Computed values

Formula; Space group; Case; Method; Remark; Result
HfTa2NbC4; R3m; -; HSE; -; mean density of states in a window of roughly ±0.2 eV centred on EF 0.240 states/eV per atom
Ca2Pt3CuGa4; P-4m2; Au incorporated on the Cu sublattice, 1 out of 4; DFT-LDA; doubtful: it includes the strain energy of another functional's geometry; ΔE_sub -0.58 eV
CsCl-type barium monotelluride; -; As incorporated on the Te sublattice, 1 out of 16; r²SCAN; -; "lattice parameter along the a axis 4.229 angstrom; average bond length at the dopant site (8 nearest neighbors) 3.582 angstrom; volume change per atom -0.896 %"
RhPtGe2; Pmn21; (010) surface, 5.5 Å film; DFT-LDA; -; mean density of states in a window of roughly ±0.2 eV centred on EF 0.657 states/eV per atom
Hf4Zr2CO2; C2/m; -; HSE; -; bulk modulus 177 GPa
CaCu4Zn2; I4/mmm; -; PET-OMat-S (machine-learned potential); -; frequency of the lowest Γ-point optical mode (negative values denote imaginary frequencies) 97.09 cm-1
NiSbO2; C2221; -; GGA-PBEsol; -; net spin moment 0.26 μ_B/atom
CsCl-type VRu (110) surface; -; t_film = 6.3 Å; GGA-PBEsol; -; mean density of states in a window of roughly ±0.2 eV centred on EF 1.005 states/eV per atom
Ti2WSi2; -; (101) thin film, thickness t ≈ 11 Å (ordered-cell indices), Hf substitution at the outermost Ti sites; HSE; -; WF 3.75 eV
YScNi2Zn (010) surface; Imm2; t_film = 10.4 Å; GGA-PBEsol; -; mean density of states in a window of roughly ±0.2 eV centred on EF 0.886 states/eV per atom
YSc2CuAl3Ge2; Amm2; (010) surface, 5.9 Å film; GGA-PBEsol; -; WF 3.59 eV
Ca2La4As3N2; I4/mmm; neutral La-on-Ca antisite defect, 33-atom cell, μi = μi(pure element); r2SCAN+rVV10; -; defect formation enthalpy ΔHf -0.43 eV
Co2AgCu2Al5 (010) surface; Cm; t_film = 4.0 Å; GGA-PBEsol; -; WF 4.47 eV
MgLaNiAl (110) surface; Cmc21; t_film = 4.0 Å; r²SCAN; -; mean density of states in a window of roughly ±0.2 eV centred on EF 0.831 states/eV per atom
La6YAl; P4/mmm; neutral La vacancy (next to 8 La and 4 Y), 32-atom cell, μi = μi(pure element); SevenNet-l3i5 (machine-learned potential); -; defect formation enthalpy ΔHf 0.83 eV
BaCuO2 (barium cuprate); P3121; neutral Cu vacancy, 36-atom simulation cell; HISS; -; mean density of states in a window of roughly ±0.4 eV centred on EF 0.234 states/eV per atom
Hf5NbRu6 (001) surface; Immm; t_film = 20.3 Å; GGA-PBEsol; -; γ_surf 2.30 J m⁻²
LaAuSTe; Pbcm; Br incorporated on the S sublattice, 1 out of 8; GGA-PBEsol; -; ΔE_sub 0.56 eV
U2PN2; P-3m1; (11-20) surface, 3.7 Å film; DFT-LDA; -; net spin moment 0.58 μ_B/atom
La2Ni3IrSn4; P-4m2; -; r²SCAN; -; "lattice parameter along the a axis 4.473 angstrom; c-axis length 10.35 angstrom"
AuAl; P-6m2; -; MS-B86bl; -; mean density of states in a window of roughly ±0.4 eV centred on EF 0.296 states/eV per atom
BaLaAu2Zn2; P-3m1; Al substituting for Zn, 1 in 8; optPBE-vdW; -; mean density of states in a window of roughly ±0.4 eV centred on EF 0.750 states/eV per atom
CaTl2Br4 (100) surface; C2/m; t_film = 12.2 Å; sX-LDA; -; calculated bandgap energy 3.92 eV
Ti4Rh5Al (101) surface; P4/mmm; t_film = 11.5 Å; r²SCAN; -; mean density of states in a window of roughly ±0.2 eV centred on EF 0.661 states/eV per atom